DFT results

With r2SCAN+rVV10 with HSE06 band edges, we obtain for N$_\text{Te}$ in AuAlTe$_{2}$ (P4$_{2}$/m) a transition level above valence band (+1/0) of 0.52 eV, a transition level below conduction band (+1/0) of 1.90 eV, a transition level above valence band (0/-1) of 0.71 eV and a transition level below conduction band (0/-1) of 1.71 eV.
With HSE06, we obtain for O on N's site in Sr2NF (Fd-3m) a transition level above valence band (+1/-1) of 1.99 eV and a transition level below conduction band (+1/-1) of 0.45 eV.
With r2SCAN with HSE06 band edges, we obtain for H$_\text{i}$ in GaAlP$_{2}$ (P$\bar{4}$m2) a transition level above valence band (+1/-1) of 1.20 eV and a transition level below conduction band (+1/-1) of 1.09 eV.
With r2SCAN with HSE06 band edges, we obtain for V$_\text{Lu}$ in Lu$_{2}$O$_{2}$(O$_{2}$) (C2/m) (remark: further charges may be stable) a transition level above valence band (-2/-3) of 2.34 eV and a transition level below conduction band (-2/-3) of 3.58 eV.
With HSE06, we obtain for H$_\text{i}$ in Sr$_{2}$GaAlSe$_{5}$ (Cmc2$_{1}$) a transition level above valence band (+1/-1) of 1.49 eV and a transition level below conduction band (+1/-1) of 0.78 eV.
Calculations on interstitial Cu in příbramite (CuSbSe2) (Pnma) with r2SCAN+rVV10 with HSE06 band edges (remark: further charges may be stable) yield a transition level above valence band (+1/-1) of 1.12 eV and a transition level below conduction band (+1/-1) of 0.09 eV.
With HSE06, we obtain for Li$_\text{i}$ in alpha-trimagnesium dinitride a transition level above valence band (+1/0) of 2.72 eV and a transition level below conduction band (+1/0) of 0.03 eV.
Calculations on H$_\text{i}$ in inverse spinel dizinc stannate (Imma) with DD-RSH-CAM yield a transition level above valence band (+1/0) of 4.28 eV and a transition level below conduction band (+1/0) of 0.03 eV.